Simulation summary

r²SCAN gives O at the coincidence interface of Rh(111) with cubic (3C) SiC(111) terminated by Si (on the most strongly compressed Rh site, 0.75 nm²/solute, 4:3 matched surface cells, rotated 30°, SiC strained by 0.7%/0.7%) (remark: not checked against measurements; an idealized interface, with no sites tried inside the SiC) a segregation energy from an interstitial site in bulk Rh (negative if bound) of -0.07 eV.
r²SCAN gives a freestanding 1.24 nm thick membrane with (111) surface orientation, made of cubic nickel disilicide in Fm-3m (12 atomic planes, both surfaces ending in Si 0.78 Å above the adjacent Ni plane as cut, ordered F overlayer adsorbed on the upper surface at a coverage of 8 atoms nm⁻²) a height of F above the film's highest atom of 1.60 Å and a shortest distance from adsorbed F to Si of 1.60 Å.
HSE predicts that the Hg_Si defect in beta-silicon nitride (lowest formation energy configuration for each q) (remark: not checked against measurements) has a relaxation volume (charge 0) of 15.9 Å³.
LAK on r2SCAN geometries gives the 3C polytype of SiC (F-43m) with nitrogen substituting for 6.25% of the silicon at a dopant density of 3.0×10²¹ cm⁻³ (periodic doping, neutral charge state, lattice vectors held at pristine r2SCAN values, 3m symmetry at the dopant, SOC off) (remark: not checked against measurements) a magnetic moment per dopant of 1 μB, a magnetic moment on N of 0.21 μB and a magnetic moment on N's neighbors of 0.30 μB.